We ran r²SCAN with HSE06 band edges on silicon on the antimony site in BaNbSbO6 [P-31c, trigonal] (in the growth that favours it most) (remark: further charges may be stable) and found that its formation energy with Fermi level in mid gap is 1.88 eV.

When the selenium vacancy in Ag3AsSe4 [Pmn2_1, orthorhombic] (site 4b at 0.24 0.63 0.5, in the growth that favours it most) is calculated with r²SCAN+rVV10 with HSE06 band edges (remark: further charges may be stable; From another starting structure this defect rearranged the whole cell, so a lower form exists, its energies are upper limits, and its levels may be wrong), the formation energy with Fermi level in mid gap is 0.91 eV.

When the oxygen vacancy in Bi4V2O11 [Cm, monoclinic] (site 2a at 0.92 0 0.75, in the growth that favours it most) is calculated with r²SCAN with HSE06 band edges (remark: further charges may be stable; The perfect crystal gains by a distortion that a defect or a carrier set off in another calculation, so it is probably unstable at 0 K, and these numbers are for the undistorted form), the formation energy with Fermi level in mid gap is -0.75 eV.

We ran r²SCAN+rVV10 with HSE06 band edges on Si on As's site in BaAs2 [Pc] (site 2a at 0.11 0.49 0.24, in the growth that favours it most) and found that its formation energy with Fermi level in mid gap is 1.34 eV.